compound & symmetry & case & functional & remark & result \\
\hline
alpha-alumina & - & Mg$_{\mathrm{Al}}$-Y$_{\mathrm{Al}}$ pair, charge +1, spin 1, about C1 symmetry, nucleus: O with 3 Al at 1.88 to 2.13 Å, with the most spin & DFT-HSE06 & - & a$_{iso}$(¹⁷O) -25.6 MHz; axial component of the ¹⁷O hyperfine tensor, (A∥ − A$_{iso}$)/2 -57.0 MHz; ¹⁷O quadrupole coupling constant -12.2 MHz; EFG asymmetry parameter η 0.25; Voronoi atomic spin population ρ 0.735 electrons; PAW-sphere s spin population of the atom 0.012 electrons \\
(100)-oriented orthorhombic Hf$_{0.5}$Zr$_{0.5}$O$_{2}$ on amorphous Al$_{2}$O$_{3}$ & - & Hf atom (bonded to 6 O at 2.08 to 2.34 Å; 2.1 Å from the defect's centre; 1.1 Å into the orthorhombic Hf0.5Zr0.5O2 from the interface) at an O vacancy (charge -1; spin moment 1 μB; at the interface) in a stack & DFT-HSE06 & one small model of the interface; the alloy is an ordered stand-in & q_Hf (IAO, ground state) 1.36 e \\
Al-N bond breaking by HF(aq) in AlN modeled as an Al(OH)F(H$_{2}$O)-NHAl(OH)$_{2}$(H$_{2}$O) cluster & - & microsolvated by 3 extra waters, 1 mol/L etchant, metal binds the entering ligand first & LC-ωPBE-D3(BJ)/SMD//B3LYP-D4 & this method missed its lab check; the change with temperature is unreliable; the metal has fewer neighbors than in many solids, so may react far more easily than its film; the metal may hold too few waters; ωB97M-V's barriers on metals are below measured ones; forms with a further bridge, which can be much lower, were left out & log10 of the pseudo-first-order Eyring rate constant per bond in s⁻¹ at 80 °C and 1 mol/L etchant 3.8 \\
InP (indium phosphide) & F-43m & Bi substituting for P at the P core of a 30° Shockley partial, Burgers vector 1/6⟨112⟩, line along ⟨110⟩, glide plane (111), core structure: glide set, with its core atoms paired along the line, one defect per 16.7 Å of line & DFT-r2SCAN & not checked against measurements & Fermi level above the bulk VBM at which the defect at the core changes between charge states 0 and -2 0.94 eV \\
a-InGaZnO (In:Ga:Zn = 2:3:1) & - & In atom (bonded to 5 O; 3.58 Å from the defect) at an O vacancy holding one H (charge -1; as H on metal; the missing O was bonded to 2 In, 1 Ga and 1 Zn; nearest metals In at 2.1 Å, Zn at 2.1 Å, Ga at 2.3 Å, In at 2.9 Å and Ga at 3.4 Å) & DFT-r2SCAN & not checked against measurements; a learned potential made the glass; it may ionize in a larger cell; metals trap two of the electrons, and in HSE06 such forms are almost never as stable as charge +1; without the cell's charged background, about 0.2 eV higher per unit of positive charge; with the core hole its sign may differ & In 1s binding energy shift in the initial-state approximation, relative to the In mean in the pristine film 0.27 eV; initial-state chemical shift of the In 1s XPS binding energy from the same atom's defect-free value 0.34 eV \\
gallium zinc oxide (amorphous, 1 Ga per 1 Zn) & - & Zn atom (neighbours O at 1.92, 2.00 and 2.06 Å; H at 1.59 Å; nearest metal Ga at 2.83 Å; 1.59 Å from the defect) at an O vacancy holding two H (charge 0; as two H on metals; the missing O was bonded to 2 Ga and 1 Zn; nearest metals Ga at 1.8 Å, Ga at 1.9 Å, Zn at 2.4 Å, Zn at 2.6 Å and Ga at 3.4 Å) & LAK ΔSCF on r²SCAN geometries & not checked against measurements; a learned potential made the glass; includes a lasting rearrangement of the glass & Zn 2p core-level binding energy shift relative to the Zn average in the defect-free film 0.47 eV \\
bilayer of SnSSe (Se-Sn-S from the bottom) on ZrSe$_{2}$ in AbC AcB stacking & - & stacking listed bottom to top, anions in uppercase, layers strained to a common in-plane lattice constant & rev-vdW-DF2 & not checked against measurements & Δφ (electrostatic potential in vacuum, above minus below) -246.9 mV; ω$_{shear}$ (rigid layers) 17.0 cm-1; wavenumber of the rigid-layer breathing mode 32.0 cm-1 \\
SiO$_{2}$ layer on the (1-100) surface of GaN & - & Si atom (bonded to 2 O at 1.60 to 1.61 Å, 1 N at 1.84 Å and 1 Si at 2.48 Å; 1.5 Å from the defect's centre; 0.9 Å into the amorphous SiO2 from the interface) at an O vacancy (charge 0; 1.4 Å into the amorphous SiO2 from the interface) in a stack & HSE06 ΔSCF & atoms' shifts narrowly missed their lab check; one small model of the interface; the frozen core made Si's shifts 12% too large in test molecules & core-level shift (CLS) of Si 2p from its mean binding energy inside the pristine (defect-free) amorphous SiO$_{2}$ -1.43 eV \\
Cl-modified NiAl(110) (4.3 Cl nm⁻² added to the bare surface) & - & recoil ejection of Al from the surface, kick along the outward normal to the Al atom, which has 6 Al-Ni, 4 Al-Al and 1 Al-Cl bonds to the surface and lies 1.92 Å below the highest atom, 0.92 nm² cell at 0 K, one trajectory after a recoil of 9.264 eV & r²SCAN molecular dynamics & - & upward displacement of the Al atom at 62.24 fs 3.51 Å; upward displacement of the Al atom at 75.4 fs 4.03 Å; upward displacement of the Al atom at 89.4 fs 4.53 Å; upward displacement of the Al atom at 104.1 fs 5.00 Å; upward displacement of the Al atom at 121.49 fs 5.51 Å; upward displacement of the Al atom at 141.69 fs 6.06 Å \\
a shorted capacitor of wurtzite Al0.67Sc0.33N (0001) between Pt(111) electrodes & - & 8 cation planes thick, ordered alloy with zigzag chains of the rarer cation, fcc Pt strained to fit the film, abrupt single-domain model, with 1 N removed and 1 O added for each outermost cation at its top interface, polarized toward the top interface & RPBE on r²SCAN+rVV10 geometries & not checked against measurements; a band edge is near the Fermi level in r2SCAN+rVV10, so carriers may spill into the film & out-of-plane electric field E$_{z}$ inside the film (negative if antiparallel to P) -8.6 MV/cm \\
zinc-blende GaSb & F-43m & Si on Sb's site next to a vacancy of Sb, charge 0, C1 symmetry, local vibrational mode: the 2nd highest of 3 & DFT-r2SCAN & - & change in harmonic wavenumber when the defect's silicon-28 atom is replaced by silicon-30 -9.7 cm-1 \\
the reaction [CH3][N]1[Si]2[N]([CH3])[C]12[CH3]* → cyclo[C(CH3)N(CH3)SiN(CH3)]* on Co(0001) & - & - & harmonic transition-state theory on optB88-vdW//rev-vdW-DF2 & the same calculation in rev-vdW-DF2 missed its lab check on barriers; an earlier saddle may be higher; further bonds break past the saddle & log10 of the forward rate constant in s⁻¹ at 200 °C 2.5; log10 of the forward rate constant in s⁻¹ at 300 °C 3.7; log10 of the forward rate constant in s⁻¹ at 400 °C 4.6; base-10 logarithm of the reverse reaction rate constant in s⁻¹ at 300 °C 10.2 \\
m-zirconia & - & Cl$_{\mathrm{O}}$-Hf$_{\mathrm{Zr}}$ pair, charge 0, spin 1/2, on the O site with 3 Zr at a mean 2.09 Å, about C1 symmetry, nucleus: Cl with 1 Hf at 2.42 Å, 2 Zr at 2.44 to 2.59 Å and 3 O at 2.65 to 2.70 Å, part of the defect, 2.44 Å from the atom with the most spin & DFT-HSE06 & the sign means little, as η is near 1 & eQV_zz/h for ³⁵Cl 10.1 MHz; EFG asymmetry parameter η 0.93 \\
thermal ALD of Ir on Ir(100) from Ir(C2H4)2Cp, then O2 & - & doses: 10 Pa for 2 s then 100 Pa for 10 s, with 5 s purges & a mean-field microkinetic model on rev-vdW-DF2 (worse than guessing on published processes) & this model missed its lab check; the model has no sink for the precursor's carbon, so any that stays limits growth; self-limited growth; not yet steady & net Ir GPC at 100 °C 1.6 atoms/nm² \\
reaction Al(CH3)3* → Al(CH3)2* + CH3* on Al-terminated γ-TiAl(110) precovered with 3.7 CH3CH(CH3)O per nm² & - & A = 1.37 nm² & harmonic transition-state theory on RPBE//rev-vdW-DF2 & an adsorbed state may be short-lived; it may split as it lands; the layer rearranges into a higher form than its reference, and a lower one may exist; the search may have missed a lower arrangement of the layer; the barrier may be far too high, as the top wasn't joined to the reactant; no saddle, as the path falls straight to the products; the reactant is unbound in this method, so this means little & log10 of the forward rate constant in s⁻¹ at 200 °C -9.1; log10 of the forward rate constant in s⁻¹ at 300 °C -5.9; log10 of the forward rate constant in s⁻¹ at 400 °C -3.6 \\
the gas-phase ligand exchange IrCl(CO)3 + SiH3N(CH3)2 → Ir(N(CH3)2)(CO)3 + SiH3Cl & - & - & CCSD(T)//ωB97X-D3(BJ) & not checked against measurements & enthalpy change from reactants to products at 298 K 45.3 kJ mol⁻¹ \\
product complex of the gas-phase ligand exchange Rh(Me-amd)(CO)2 + SiH2Cl2 → RhCl(CO)2 + SiH2ClN(C(CH3)(NCH3))(CH3) & - & singlet; Me-amd: N,N'-dimethylacetamidinate & PBE0-D3(BJ)//ωB97X-D3(BJ) & not checked against measurements & relative enthalpy at 298 K (vs. separated reactants) -77.4 kJ mol⁻¹ \\
a free-standing (10-10) film of 10 cation layers cut from α (corundum, R-3c) Ga2O3 & - & indexed on a 5.0 × 5.0 × 13.4 Å cell, with 7 H2O taken up on each face per 67 Å² cell & PBEsol on r²SCAN+rVV10 geometries & not checked against measurements; some molecules are loosely bound and turn easily; sensitive to the arrangement of H & magnitude of the vacuum potential step across the slab 0.78 eV \\
subsurface interstitial O under the Mo/Si-terminated tetragonal MoSi2(110) surface & - & the most weakly bound atom of an adsorbed layer of 9.3 O atoms/nm² (5 per cell), with the others left on the surface, most stable site 2.15 to 4.3 Å deep & rev-vdW-DF2 & - & maximum displacement of a substrate atom due to all O atoms in the supercell 1.15 Å; total host strain energy E$_{strain}$ from all O atoms in the cell 3.33 eV \\
an In vacancy with added 2 H near the interface of amorphous HfO2 on amorphous In2O3 & - & 3.0 Å into the amorphous In2O3 from interface 1 & HISS & one site in one model; a metastable level in HSE06; the glass itself may hold the carrier; includes a wider rearrangement of the stack; the same calculation in HSE06 missed its lab check & +3/+2 trap level above the valence band edge of amorphous In$_{2}$O$_{3}$ 2.12 eV; +2/+1 trap level above the valence band edge of amorphous In$_{2}$O$_{3}$ 0.33 eV \\
monoclinic HfO$_{2}$(-111), OH-terminated with 2.3 terminal and 2.3 bridging groups per nm², where Br substitutes for OH at 0.8 per nm² & - & recoil ejection of Br from the surface, PKA: outermost Br with 3 Br–Hf bonds to the surface, E$_{PKA}$ = 5.641 eV, direction: outward normal, cell: 1.31 nm², temperature: 0 K, one trajectory & r²SCAN molecular dynamics & - & peak pull-back force F$_{max}$(Br) 1.35 eV/Å; displacement of Br along the outward surface normal at the maximum restoring force 0.69 Å; exit angle relative to the surface normal as the bromine breaks free 1 deg; E$_{kin}$,∥(Br) on clearing the surface 0.00 eV; E$_{k}$(slab) when the Br gets clear of the surface 0.11 eV; maximum substrate atom displacement at the moment of Br escape 0.48 Å \\
diffusion of iron along a Σ7 (321)[-111] symmetrical tilt grain boundary in face-centered cubic aluminum & - & - & DFT-PBEsol & the same calculation in r2SCAN missed its lab check; metastable, as the host can rebuild around the defect & energy of the Fe_Al–v_Al pair above the most favourable Fe configuration there 0.63 eV \\
amorphous InGaZnO$_{4}$ (a-InGaZnO$_{4}$) & - & Ga atom (bonded to 4 O; to 5 O without the defect; 2.15 Å from the defect) at an O vacancy with one H 2.3 Å away (charge -1; as H on metal; the missing O was bonded to 3 In and 1 Ga; the metals nearest to the vacant site are In at 1.9 Å, In at 1.9 Å, Ga at 2.1 Å, In at 2.6 Å and Ga at 3.6 Å) & LAK on r²SCAN geometries & such values missed their lab check; a learned potential made the glass; it may ionize in a larger cell; metals trap two of the electrons, and in HSE06 such forms are almost never as stable as charge +1 & ⁷¹Ga QCC (C_Q) 20.7 MHz \\
TiN(111), with a full layer of NH in the places of the next N & - & N atom (in C8H24N4Ta; bonded to 2 C and Ta; accepting an H bond from N; one of 4 alike) of the adsorbed product of the step N-H* + Ta(NMe2)5 → N-Ta(NMe2)4* + HNMe2, coverage 1.08 per nm² & PBEsol ΔSCF on r²SCAN+rVV10 geometries & not checked against measurements; an idealized termination; the product may have lower forms; the hole is probably overscreened in this small cell & core-level N 1s binding-energy shift (relative to N bonded to 2 C and Ta in gaseous Ta(NMe2)5, a mean over 5 such atoms, after adding the adsorbate-free surface's work function) -2.06 eV \\
diamond-cubic germanium & Fd-3m & As$_{\mathrm{Ge}}$-Bi$_{\mathrm{Ge}}$ pair, N↑ − N↓ equivalent to 1 μB at q = +1 and 0 μB at q = 0 & HISS & one charge is never the lowest (negative U); it has rearranged away from the named sites & ΔQ in the one-dimensional configuration coordinate diagram (+1/0) 9.26 amu^½ Å; largest atomic displacement between the +1 and 0 charge states 0.86 Å \\
the aqueous oxidation of the Si-Si bond of SiF3-SiH3 (a cluster model of silicon) by HO2⁻ & - & 3 further explicit waters, etchant at 1 mol/L, multistep oxidation & r²SCAN-D4/SMD//B3LYP-D4 & this method missed its lab check & free energy of TS1 with respect to the isolated reactants at 25 °C (Si–O formation with 2 H transfers) 28.8 kJ mol⁻¹; G(first intermediate, adduct) − G(separated reactants) at 25 °C -62.4 kJ mol⁻¹; TS2 free energy at 25 °C referenced to infinitely separated reactants (Si-O bond forming, 3 H transfers) -14.3 kJ mol⁻¹; Gibbs energy ΔG of the 2nd intermediate (addition complex) relative to the infinitely separated reactants at 25 °C -39.1 kJ mol⁻¹; G(INT3, adduct) − G(separated reactants) at 25 °C -59.6 kJ mol⁻¹ \\
W (tungsten) & Im-3m & Hf$_{\mathrm{W}}$ center & DFT-r2SCAN & not checked against measurements & dissolution energy of Hf, referenced to bulk Hf -0.15 eV \\
indium gallium oxide (amorphous, 1 In per 1 Ga) & - & O atom (bonded to 3 Ga at 1.87 to 2.01 Å), no defects, quench #7 & LAK on r²SCAN geometries & such values missed their lab check; a learned potential made the glass & ¹⁷O NMR quadrupolar coupling parameter C_Q 4.85 MHz \\
reaction Ru(hfac)2(CO)2* → Ru(hfac)(CO)2* + hfac* on Ru(0001) precovered with 3.8 CO per nm² & - & 1.59 nm² cell, hfac: hexafluoroacetylacetonate & harmonic transition-state theory on r²SCAN+rVV10//rev-vdW-DF2 & the same calculation in rev-vdW-DF2 missed its lab check on clean surfaces' barriers; a lower path may have been missed; DFT didn't follow the whole path; an earlier saddle may be higher; may be too fast, as any rise to the separated fragments isn't counted & log10 of the forward rate constant in s⁻¹ at 200 °C 8.4; log10 of the forward rate constant in s⁻¹ at 300 °C 9.5; log10 of the forward rate constant in s⁻¹ at 400 °C 10.2; base-10 logarithm of the reaction probability per incident gas molecule at 300 °C, if not blocked by the layer 0.0 \\
zincite (zinc oxide) & - & Ag$_{\mathrm{Zn}}$-Ga$_{\mathrm{Zn}}$ pair, charge 0, atom: Ag with 4 O at 2.24 to 2.37 Å, part of the defect & PBEsol ΔSCF on r²SCAN geometries & such values missed their lab check, which had only other elements & Ag 3d BE shift referenced to the silver-on-zinc defect with charge -1 0.48 eV \\
S on Si's site near the interface of pseudomorphic Si0.75Ge0.25 on Si(001) & - & d = 2.1 Å into Si from interface 1, 4 bonded Si neighbours & DFT-r2SCAN & one site in one model; shallow levels aren't counted & stable charge state at the VBM of Si$_{0.75}$Ge$_{0.25}$ 1 e; stable defect charge state at E$_{F}$ = E$_{C}$ of Si$_{0.75}$Ge$_{0.25}$ 0.00 e \\
dissociation of adsorbed SiH$_{3}$N(CH$_{3}$)$_{2}$ into SiH$_{2}$N(CH$_{3}$)$_{2}$* and H* on Si-terminated Mo$_{3}$Si(110) bearing 3.7 N(CH$_{3}$)$_{2}$ per nm² & - & A = 1.35 nm² & RPBE//rev-vdW-DF2 & the layer rearranges into a higher form than its reference, and a lower one may exist; the search may have missed a lower arrangement of the layer; any barrier to entering the layer is left out & energy of the activated complex relative to the reactant in the gas phase -0.02 eV \\